- TiZr2Al (R-3m): GGA-PBE lattice constant a 4.838 Å, lattice constant c 11.79 Å, density 5.364 g/cm³, mean distance to the nearest neighbour 2.942 Å, shortest distance from Al to its first shell of neighbours 2.956 Å, longest distance from Al to its first shell of neighbours 2.958 Å
- IrPtGe₂ (Pmc2₁), +0.8% biaxial strain in the (001) plane: GGA-PBEsol lattice constant a 3.705 Å, lattice constant b 6.230 Å, lattice constant c 5.509 Å, density 13.91 g/cm³, mean distance to the nearest neighbour 2.472 Å, shortest distance from Ir to its first shell of neighbours 2.469 Å